Simulation summary

Within hybrid DFT (HSE06), Si on Al's site next to interstitial H in alpha-Al2O3 in R-3c (net spin 1 μB at charge -1 and 0 μB at charge -2, in a metastable form at charge -1) (remark: it has rearranged away from the named sites; such barriers missed their lab check, and real ones can be far lower) is found to have a classical capture barrier from the configuration-coordinate curves (electron capture at charge -1) of 0.02 eV, a Marcus capture barrier (electron capture at charge -1) of 0.02 eV and a Marcus capture barrier (hole capture at charge -2) of 2.20 eV.
N-for-O substitution near the SiO2/Si3N4 interface (layer: amorphous SiO2, distance from interface 2: 0.3 Å, bonded atoms: 2 Si) was studied in hybrid DFT (HSE06) (remark: one site in one model; this method missed its lab check; includes rebonding), where its vertical level above valence band of amorphous Si3N4 (charge 0 to -1) equals 2.61 eV, its relaxation energy after the vertical transition (charge 0 to -1) equals 2.16 eV and its mass-weighted displacement ΔQ between the charge states (0/-1) equals 6.4 amu^½ Å.
Within LC-ωPBE-D3(BJ)/SMD//B3LYP-D4, the aqueous reaction Si(NH2)F2-N(SiH3)2 + H3PO4 + H3O⁺ (Si–N cleavage, silicon nitride cluster model) (3 additional explicit water molecules, 1 M preassociated etchant, associative pathway) (remark: this method missed its lab check; no saddle was found, so a constrained structure stands in for it) is found to have a Gibbs energy of the first transition state relative to the separated reactants (Si-O forms, 25 °C) of 10.8 kJ/mol.
Within r2SCAN with HSE06 band edges, Pt on the B site in zinc-blende boron phosphide in F-43m (using elemental reference phases for the atomic chemical potentials) (remark: not checked against measurements) is found to have a formation energy with Fermi level in mid gap of 3.56 eV and a most stable charge with Fermi level in mid gap of 0.00 e.
Within harmonic transition-state theory on RPBE//rev-vdW-DF2, H transfer to the surface (SiH2I2* → SiHI2* + H*) on the Si-terminated NiSi2(111) slab with a preadsorbed Ni layer of 15.6 atoms nm⁻² (lateral cell area: 1.15 nm²) is found to have a log10 of the backward rate constant in s⁻¹ (300 °C, per site at unit coverages) of 12.2 and a log10 of the reaction probability per collision from the gas (300 °C) of 0.0.
Within rev-vdW-DF2, a bilayer of GaSe-type Ga2SSe (Se-Ga-Ga-S from the bottom) on GaSe-type Ga2SSe (S-Ga-Ga-Se from the bottom) midway between AbbA BaaB and AbbA CbbC stacking (site order: bottom to top, uppercase = anion) (remark: not checked against measurements; sensitive to the choice of valence shells) is found to have an energy relative to AbbA BaaB stacking of 13.35 meV per unit cell and an interlayer spacing between the facing atomic planes of 3.358 Å.
An O atom (neighbours Ga at 1.88 Å (which has 4 O), Ga at 2.09 Å (5 O), In at 2.15 Å (5 O)) in amorphous InGaZnO_x (In/Ga/Zn molar ratio 3/1/1) (sample 6, generated by quenching, no defect introduced) was studied in LAK ΔSCF on r2SCAN geometries (remark: not checked against measurements; a learned potential made the glass), where its core-level O 1s binding-energy shift (relative to its element's mean in the defect-free film) equals -0.31 eV.
Al on C's site in 4H-SiC in P63mc (on the quasi-cubic site of C, net spin 2 μB at charge +3 and 1 μB at charge +2) was studied in r2SCAN + one-dimensional multiphonon theory with HSE06 coupling (remark: the spin is unsure; the same atoms are lower as another defect; the repulsion is overstated; such values missed their lab check badly, and real capture can be far faster), where its direct multiphonon capture cross-section at 300 K (hole capture at charge +2) equals 1.9e-19 cm².
The etch step COF2(g) → COF (on 1 P) + F (on 1 In) (COF2 breaking its C-F bond) on clean (110) surface of InP (A = 1.47 nm² per surface cell) was studied in rev-vdW-DF2//r2SCAN+rVV10 (remark: not checked against measurements; the adsorbed state is a chemically bound adduct; the path starts from an adduct), where its adsorption energy before reaction (negative if bound) equals -0.62 eV.
A gain peak (mostly the symmetric C-H stretch of CH3 bonded to Si) in the infrared difference spectrum (after less before, reacting groups only, field normal to the surface, 20 cm-1 line width) of the step O-H* + SiMe3(NMe2) → O-SiMe3* + HNMe2 on fully OH-passivated Si(111) (one group on each first-layer atom) (A_cell = 1.2 nm²) was studied in r2SCAN+rVV10 (remark: an idealized termination; the product may have lower forms), where its harmonic wavenumber equals 3015 cm-1.
Within r2SCAN+rVV10, the reaction Sb(CH3)3(g) → Sb(CH3)2* + CH3* (dissociative adsorption) at the two atoms of one dimer (bare As and bare As) on clean GaAs(001)-β2(2×4) (the dimer is a top one, 2.55 nm² cell) (remark: this method missed its lab check on barriers; a higher saddle may lie on the way) is found to have a transition-state energy (relative to the separated reactants) of 1.95 eV and a reverse barrier of 1.10 eV.
Vacancy-mediated Na diffusion in Ti2CN in I4_1/amd (ordered alloy, substitutional on the Ti site, paired with a Ti vacancy) was studied in DFT (r2SCAN), where its Bader charge of Na (at the transition state) equals 0.79 e, its magnetic moment of Na (at the transition state) equals 0 μB, its relaxation volume (at the transition state) equals 7.5 Å³, its shortest Na-N distance (at the transition state) equals 2.14 Å, its shortest Na-C distance (at the transition state) equals 2.18 Å and its shortest Na-Ti distance (at the transition state) equals 2.38 Å.
N on the O site in ferroelectric orthorhombic hafnia (O sublattice position coordinated by 3 Hf atoms, mean separation 2.10 Å, total spin magnetization 1 μB (charge state 0), 0 μB (charge state -1), metastable state of the -1 defect) was studied in HISS, where its mass-weighted displacement ΔQ between the charge states (0/-1) equals 3.05 amu^½ Å and its largest displacement of an atom between the charge states (0/-1) equals 0.13 Å.
wurtzite AlN with Mg on 8.33% of the cation sites and Hf on 8.33% of the cation sites ((0001) film at +3% biaxial strain, one quasi-random Al40Mg4Hf4N48 cell, lowest unconstrained path found for polarization reversal in 48 formula units) was studied in r2SCAN+rVV10 (remark: not checked against measurements), where its switching barrier equals 65.4 meV per formula unit.
Within ωB97X-D3(BJ), the transition state of the gas-phase ligand exchange Ru(CH2CHCH2)2(cod) + SiH2Cl2 → Ru(CH2CHCH2)(cod)Cl + SiH2ClCH2CHCH2 (singlet path; cod: 1,5-cyclooctadiene) is found to have a magnitude of the imaginary frequency of 297 cm-1 and a total Hirshfeld charge on the first reactant's atoms of 0.13 e.
A Zn atom (bonded to 5 O; to 4 O without the defect; 3.40 Å from the defect) at interstitial H (charge -1; as a hydroxyl; nearest metals Ga at 2.4 Å, Ga at 2.5 Å, Zn at 2.8 Å, Ga at 2.8 Å and Zn at 3.3 Å) in a-GaZnO (Ga:Zn = 1:2) was studied in DFT (r2SCAN) (remark: such values missed their lab check; a learned potential made the glass; it may ionize in a larger cell; metals trap two of the electrons, and in HSE06 such forms are almost never as stable as charge +1; includes a lasting rearrangement of the glass), where its quadrupole coupling C_Q of ⁶⁷Zn equals -20.8 MHz and its field-gradient asymmetry η equals 0.87.